formula & space group & method & remark & net magnetization [μB/atom] \\
\hline
tetragonal CsGaTe₂ (cesium gallium telluride) & I4̄2d & r²SCAN+rVV10 & - & 0.00 \\
monoclinic Mg₈Ga₁₆Si₈SbAs₃₁ & Cm & r²SCANh & - & 0.00 \\
orthorhombic Sc₆AsS₄ & Cmcm & r2SCAN & - & 0.00 \\
tetragonal Sr₂MgWO₆ (strontium magnesium tungstate) & I4/m & r²SCAN+rVV10 & - & 0.00 \\
monoclinic LiUO₂(BO₃) & P2₁/c & r²SCAN+rVV10 & - & 0.00 \\
monoclinic Ho₃IrGe₃ (holmium iridium germanide) & C2/m & r2SCAN & 4f moments left out & 0.00 \\
orthorhombic intermetallic CaPdSn₂ & Cmcm & r2SCAN & - & 0.00 \\
Li7NbO6 & R3 & r²SCAN+rVV10 & - & 0.00 \\
monoclinic La₂₄In₇SbO₄₈ & Cm & r²SCANh & - & 0.00 \\
triclinic Ba₂₄CrHf₅O₃₆ (barium chromium hafnium oxide) & P1̄ & r2SCAN & the magnetic order is undecided & 0.03 \\
triclinic Bi₁₁In₂₀WSe₄₈ (bismuth indium tungsten selenide) & P1 & r²SCAN+rVV10 & - & 0.00 \\
Cu8Ge3 & C2/m & r2SCAN & - & 0.00 \\
Ca3Ni2As3 & Cmcm & r2SCAN & - & 0.00 \\
tetragonal ordered Hf₀.₅Ti₁.₅As & I4mm & r2SCAN & - & 0.00 \\
orthorhombic V₄P₃ (vanadium phosphide) & Cmcm & r2SCAN & - & 0.00 \\
NaPd2S3 & P-3m1 & r2SCAN & - & 0.00 \\
tetragonal ScHf₄N₄ (scandium hafnium nitride) & I4/m & r2SCAN & - & 0.00 \\
orthorhombic intermetallic Mo₃Ir₅ & Amm2 & r2SCAN & - & 0.00 \\
cubic Ti₃InB (titanium indium boride) & Pm3̄m & r2SCAN & - & 0.00 \\
α-stannous fluoride & - & r²SCAN+rVV10 & - & 0.00 \\
hexagonal V₄AlSnC₂ (vanadium aluminum tin carbide) & P6̄m2 & r2SCAN & - & 0.00 \\
β-zinc diphosphide & - & HSE06 & - & 0.00 \\
TiNbAl6 & P4/mmm & r2SCAN & - & 0.00 \\
orthorhombic CoHPO₃·H₂O & Pca2₁ & r²SCAN+rVV10 & - & 0.00 \\